A (111) surface slab of indium metal (In) (≈8-Å-thick layer) was studied in DFT (r2SCAN), where its vacuum work function equals 3.94 eV.

CaMgCdS3 [P-62m] was studied in DFT (PBE), where its directionally averaged hole effective mass (harmonic mean) equals 0.698 m_0.

Within DFT (PBE), V$_\text{Se}^{0}$ in antifluorite dilithium selenide (48 atoms/cell) is found to have an average outward displacement of the defect's nearest neighbors of -0.024 Å and a max. displacement of host atoms of 0.024 Å.

O$_\text{i}^{0}$ in ZrTaC$_2$ [P4/mmm, no. 123] (biaxial ε$_∥$ = -1.6% on (001), 32 atoms/cell) was studied in DFT (PBE), where its density of states N(E) averaged over approximately E$_F$ ± 0.4 eV equals 0.265 states/eV per atom.

a GaAlO$_3$(0001) slab [R$\bar{3}$, no. 148] (4.5 Å thick film) was studied in PBE+D4 (remark: doubtful: it includes the strain energy of another functional's geometry), where its surface energy equals 1.44 J m-2.

Within DFT (PBE), a Pb$_2$SSe(11$\bar{2}$0) slab [R$\bar{3}$m, no. 166] (4.3 Å thick film) is found to have a surface energy of 0.18 J m-2.

a Fe$_2$PtCo(110) slab [Pmmm, no. 47] (8.5 Å thick film) was studied in DFT (PBEsol), where its net magnetic moment μ equals 1.96 Bohr magnetons per atom.

An atomically thin sheet of MnBi$_2$Te$_4$ was studied in DFT (r2SCAN), where its calculated width of the largest electronic gap close to E$_F$ equals 0.974 eV and its calculated HOMO-LUMO gap equals 0.974 eV.

Within PET-OMat-S (machine-learned potential), V$_\text{In}^{0}$ (site 2 of 2) in Sc$_4$In$_3$N$_7$ [C2/m, no. 12] (vs. pure elements, 42 atoms/cell) is found to have an E$_{form}$ of 3.46 eV.

Within PBE+D3(BJ), a (10$\bar{1}$0)-oriented surface of lithium chloride (LiCl) [P6$_3$mc, no. 186] (3.4 Å thick film) is found to have a surface energy of 0.32 J m-2.

Within DFT (PBE), a neutral In vacancy in InYAl2N4 [P3m1] (32-atom cell) (remark: doubtful) is found to have a calculated HOMO-LUMO gap of 0.175 eV.

a zinc-blende titanium(IV) carbide(110) slab [F$\bar{4}$3m, no. 216] (14.9 Å thick film) was studied in DFT (PBE), where its VBM depth below vacuum equals 3.52 eV.